Computed values

Cu3Au-type Pt<sub>3</sub>Zn | PBEsol | lattice constant a 3.875 Å | density 18.56 g/cm³ | mean distance to the nearest neighbour 2.740 Å [observed: a = 3.893 Å (L1_2, below about 800 C)]
cubic PbZrO<sub>3</sub>, 4 GPa | PBE | lattice constant a 4.154 Å | density 8.027 g/cm³ | mean distance to the nearest neighbour 2.249 Å | shortest distance from Pb to its first shell of neighbours 2.937 Å | longest distance from Pb to its first shell of neighbours 2.937 Å | change in volume -2.398 % [observed: PbZrO3 (cubic perovskite, Pm-3m) at ambient pressure: density = 7.9826 g/cm³ (520 K, X-ray density from lattice constant); PbZrO3 (cubic, Pm-3m) at ambient pressure: a = 4.15 Å (573 K)]
hexagonal MoSSe (P-6m2) | PBE+D3(BJ) | lattice constant a 3.211 Å | lattice constant c 12.41 Å | density 6.205 g/cm³ | mean distance to the nearest neighbour 2.464 Å
NaLi2 (Fd-3m), at 2.5 GPa | PBEsol | lattice constant a 8.077 Å | density 0.930 g/cm³ | mean distance to the nearest neighbour 3.020 Å | mean distance from the Li site to its 6 nearest neighbours 2.855 Å
CrMnTe2 (R3m) | PBE | lattice constant a 4.432 Å | lattice constant c 22.14 Å | density 4.791 g/cm³ | mean distance to the nearest neighbour 2.721 Å
tetragonal PF<sub>4</sub>I (P4/nmm) | PBE+D3(BJ) | lattice constant a 6.568 Å | lattice constant c 5.672 Å | density 3.175 g/cm³ | mean distance to the nearest neighbour 1.832 Å
RuCoNiSi6 (P3m1) | PBE | lattice constant a 3.839 Å | lattice constant c 9.693 Å | density 5.198 g/cm³ | mean distance to the nearest neighbour 2.333 Å
cubic ZrO<sub>2</sub>, 12 GPa | PBEsol | lattice constant a 4.995 Å | density 6.567 g/cm³ | mean distance to the nearest neighbour 2.163 Å | shortest distance from Zr to its first shell of neighbours 2.163 Å | longest distance from Zr to its first shell of neighbours 2.163 Å | change in volume -4.215 % [observed: ZrO2 (cubic, Fm-3m) at ambient pressure: a = 5.124 Å, density = 5.9 g/cm³ (stabilised with CaO)]